Calculated properties

crystal & space group & case & method & calculated surface bandgap Eg [eV] \\
\hline
Ba2Cu2Cd2S5 & C2/m & (10-1) surface, ending in Cd over S & r²SCAN & 1.34 \\
KBiSe2 & R-3m, rhombohedral & (10-14) surface plane, Se termination above KBi & r2SCAN+rVV10 & 1.47 \\
hexagonal BTO & P6_3/mmc, hexagonal & (10-12) surface plane, 2 O termination above a half layer of Ba4O4, Ti and O & r²SCAN & 2.03 \\
BaMoO4 (barium molybdate) & I4_1/amd, tetragonal & (101) surface plane, Ba termination above 2 O & r²SCAN & 4.21 \\
RbVP2S7 & C2, monoclinic & (10-1) surface plane, P termination above S & r2SCAN+rVV10 & 0.63 \\
ZnO (zinc oxide) & P6_3mc, hexagonal & (11-20) surface plane, ZnO termination above ZnO & r²SCAN & 1.18 \\
InGa2Cl7 & Pna2_1, orthorhombic & (010) surface plane, Cl termination above a half layer of Cl and Cl & r2SCAN+rVV10 & 3.90 \\
melilite-type Sr2MnSi2O7 & - & (100) surface plane, O termination above Sr & r2SCAN+U & 2.95 \\
Zn2O(SO4) & C2/m, monoclinic & (001) surface plane, O termination above S & r²SCAN & 3.83 \\
CaZnO2 & Pna2_1, orthorhombic & (010) surface plane, O termination above CaZn, O, O and CaZnO & r²SCAN & 2.57 \\
ScInS3 & Cmc21 & (010) surface, ending in S over InS & r2SCAN+rVV10 & 1.98 \\
WSb2O6 & P-1, triclinic & (100) surface plane, O termination above Sb & r²SCAN & 1.82 \\
BaReH9 (barium nonahydridorhenate) & P6_3/mmc, hexagonal & (11-24) surface plane, a half layer of H termination above H, a half layer of H, a half layer of H and BaReH & r²SCAN & 4.32 \\
Tutton salt Tl2Zn(SO4)2·6H2O & - & (010) surface plane, O termination above H & r²SCAN & 4.95 \\
Y2O2(SO4) & C2/c & (310) surface, ending in O over 4 O & r²SCAN & 5.35 \\
C6H4AgN5 & P-1, triclinic & (021) surface plane, H termination above AgCNH2 & r2SCAN+rVV10 & 2.88 \\
CaB2O(OH)6·2H2O & P-1 & (001) surface, ending in H over OH & r2SCAN+rVV10 & 5.29 \\
InMoO4 & P-3m1, trigonal & (0001) surface plane, a half layer of In termination above O & r2SCAN+U & 3.42 \\
RbCaBr3 (rubidium calcium bromide) & Pnma, orthorhombic & (001) surface plane, 2 Br termination above Br & r2SCAN+rVV10 & 5.02 \\
BiGaAl2O6 & C2/c, monoclinic & (001) surface plane, O termination above O and Al & r²SCAN & 3.22 \\
BeGeAs2 & I-42d, tetragonal & (101) surface plane, a half layer of As termination above Be & r²SCAN & 0.58 \\
BiIrSe & P213 & (110) surface, ending in Bi over BiIrSe & r²SCAN & 0.00 \\
SrB2S4 & R-3, rhombohedral & (01-15) surface plane, a half layer of S termination above 2 S and B & r²SCAN & 2.40 \\
LiGaCl4 (lithium tetrachlorogallate) & P2_1/c, monoclinic & (001) surface plane, 2 Cl termination above Li & r²SCAN & 5.19 \\